Calculated properties

hexagonal GaN, complex formed by a F interstitial defect and a Mg-on-Ga substitution, charge 0, atom: Mg with 1 F at 1.86 Å, 4 N at 1.98 to 2.38 Å and 2 Ga at 2.71 Å, part of the defect; HSE06 ΔSCF on r2SCAN geometries (remark: such values missed their lab check, which had only other elements; the frozen core may make Mg's shifts 10 to 20% too large); Mg 2p core-level binding energy shift relative to substitutional Mg on the Ga site in charge state -1 0.84 eV